Simulation summary

| Formula | Space group | Method | Mean linear thermal expansion at 300 K by a learned potential [10⁻⁶/K] | Mean Grüneisen parameter at 300 K by a learned potential | Thermal pressure coefficient at 300 K by a learned potential [MPa/K] | Thermal expansion along a at 300 K by a learned potential [10⁻⁶/K] | Thermal expansion along b at 300 K by a learned potential [10⁻⁶/K] | Thermal expansion along c at 300 K by a learned potential [10⁻⁶/K] |
|---|---|---|---|---|---|---|---|---|
| MgKBS3 | P2_13, #198 | a learned potential, quasi-harmonic to first order, on a structure that the potential relaxed and DFT didn't | 20.8 | 1.35 | 1.97 | 20.8 | 20.8 | 20.8 |